{"compound": "non-crystalline InGaZnO4 formed by cooling at 3 kelvin per picosecond", "system": "In atom (bonded to 6 O at 2.09 to 2.37 Å), defect-free, quenched sample 7", "method": "DFT-r2SCAN", "remark": "such values missed their lab check, which had only other elements; a learned potential made the glass", "quadrupole coupling constant C_Q of ¹¹⁵In [MHz]": 126, "η (EFG)": 0.85}